Calculated properties

compound, space group, functional, V/N [Å^3/atom]
Ga2NiV, "P4/mmm, #123", MACE-MPA-0 (machine-learned potential), 13
TiMgLi2O4, "I-4m2, #119", MACE-MPA-0 (machine-learned potential), 9
MoNbAs4, "P2/m, #10", DFT (PBEsol), 17
Y6AsSb5, "C2/m, #12", r2SCAN meta-GGA, 29
Li2AgNaRb4Te4, "I-42m, #121", DFT (PBEsol), 33
In2AgAsTe2, "I-4m2, #119", r2SCAN meta-GGA, 32
GaAlIr2Ba4, "Pm, #6", HSE12s, 37
Ga2NiCoIr2Hf2, "P-4m2, #115", DFT (PBEsol), 15
Cu4AuAgI4Br4, "Imm2, #44", GFN1-xTB (tight binding), 31
SbP, R3m, r2SCAN+D3(BJ), 23
In5N3P2, "R3m, #160", PET-OMat-S (machine-learned potential), 20
Ti3Zr3Ge2Si, "P-62m, #189", PET-OMat-S (machine-learned potential), 18
BiZn2Ba4Sb3, "Cm, #8", DFT (PBEsol), 35
Ga2RuMg, "P21/c, #14", DFT (PBEsol), 16
Pt2Fe, "I41/amd, #141", PET-OMat-S (machine-learned potential), 15
HfTiGe2O8, Imm2, DFT (PBEsol), 11
GaInSc2O6, "R-3, #148", AM05, 12
SnAlO3, "P-31m, #162", HSE06 hybrid DFT, 14
BaSrPt, F-43m, r2SCAN meta-GGA, 36
Cu2NiCo, "C2/m, #12", EAM (force field), 11
NiPt2Te6, "P-31m, #162", BEEF-vdW, 26
Zn3HgCdTe5, "R3m, #160", DFT (PBEsol), 30
GaInP2, "Cm, #8", PET-OMat-S+D3(BJ) (machine-learned potential), 23
AgK4Cl5, "I4, #79", PET-MAD-S 1.6 (machine-learned potential), 29
BiLi2CsBr6, "R-3, #148", PET-OMat-S+D3(BJ) (machine-learned potential), 36
In5P2Sb3, "Imm2, #44", PET-OMat-S (machine-learned potential), 32
AgCoLa2, "P21/m, #11", MACE-MPA-0 (machine-learned potential), 26
Ni4HfP2, "P42/mnm, #136", MACE-MPA-0 (machine-learned potential), 12
VNb3As4Te4, "C2, #5", DFT (PBEsol), 20
TaCs2BrCl3I2, "Fmm2, #42", MACE-MPA-0 (machine-learned potential), 41
Ga4AgCa, "C2/m, #12", r2SCAN+D3(BJ)-ATM, 19
Al2PSb, "Pmc21, #26", r2SCAN meta-GGA, 25